{"formula": "SrAl2Sb2O7", "sg": "R32, #155", "case": "(0001) surface", "xc": "r2SCAN", "remark": "may be polar", "surface energy [J/m²]": 1.91}
{"formula": "HfP", "sg": "P-6m2", "case": "(30-31) surface", "xc": "r2SCAN+rVV10", "surface energy [J/m²]": 1.93}
{"formula": "Hf3NiSi3", "sg": "C2/m, #12", "case": "(10-1) surface, no spin", "xc": "r2SCAN", "surface energy [J/m²]": 2.29}
{"formula": "BaMn2Ge2", "sg": "I4/mmm, #139", "case": "(001) surface", "xc": "r2SCAN", "surface energy [J/m²]": 0.83}